crystal; system; theory; remark; result
(101) surface of α-cristobalite SiO2 with 4.9 Q³ silanols/nm²; "band of the Si-O stretch of OH bonded to Si (the lower in wavenumber of 2 such; one mode per cell) at the reacting site after the step O-H* + SiMe2(NMe2)2 → O-SiMe(NMe2)2* + CH4, slab model with a cell area of 1.6 nm²"; DFT (PBEsol); the product may have lower forms; mean length of the stretching bonds 1.642 Å
A-type La2O3; (Hf_La–O_i) defect complex, q = +2, S = 1/2, approximately C1 symmetry; HSE06 hybrid DFT; -; "net spin on all the Hf atoms -0.01 electrons; net spin on all the La atoms -0.01 electrons; net spin on all the O atoms 1.02 electrons"